{"formula": "diamond-cubic Ge", "case": "interstitial iron atom (Feᵢ), at the measured lattice, charge +1, spin 3/2, about C3v symmetry, nucleus: Ge with 4 Ge at 2.44 to 2.45 Å, 4.73 Å from the atom with the most spin, mean of 3 alike", "xc": "PBEsol on HSE06 geometries", "remark": "the isotropic part lacks core polarization", "isotropic ⁷³Ge hyperfine coupling a [MHz]": -1.39, "axial ⁷³Ge hyperfine coupling b (A∥ = a + 2b) [MHz]": -0.13}